{"compound": "TiZrHfN2", "space_group": "Cm, #8", "method": "r2SCAN-L", "remark": "doubtful: it includes the strain energy of another functional's geometry", "energy of mixing from Zr2TiN2 and Hf2TiN2 in the C2/m structure [meV/atom]": 2.048}